{"compound": "Cl substituting for Co at the coincidence interface of Si-terminated CoSi2(111) with two sheets of graphene", "system": "one solute per 1.10 nm² of interface, 3:7 surface-cell match, rotation angle 10.9°, graphene under 0.1% and 0.1% in-plane strain", "method": "r2SCAN+rVV10", "remark": "not checked against measurements; an idealized interface, with no sites tried inside the graphene", "free-surface segregation energy from a substitutional site in bulk CoSi2 (negative if bound) (solute on the graphene fracture surface) [eV]": -1.22}
{"compound": "Mn substituting for Co at the coincidence interface of Si-terminated CoSi2(111) with β-Si3N4(0001)", "system": "one solute atom per 0.49 nm², matched at 4:1 surface cells, rotated by 0°, Si3N4 strained by -1.2% and -1.2%", "method": "r2SCAN meta-GGA", "remark": "not checked against measurements; an idealized interface, with no sites tried inside the Si3N4; the fracture surfaces are metastable", "substitutional-solute segregation energy to the CoSi2 fracture surface from bulk CoSi2 (negative for favorable segregation) [eV]": -0.50}
{"compound": "S substituting for Si at the coincidence interface of Si-terminated CoSi2(111) with Ta-terminated WC-type TaN(0001)", "system": "one solute atom per 0.86 nm², matched at 7:12 surface cells, rotated by 10.9°, TaN strained by -2.2% and -2.2%", "method": "r2SCAN meta-GGA", "remark": "not checked against measurements; an idealized interface, with no sites tried inside the TaN; the conductor would break within itself first", "substitutional-solute segregation energy to the CoSi2 fracture surface from bulk CoSi2 (negative for favorable segregation) [eV]": -2.01}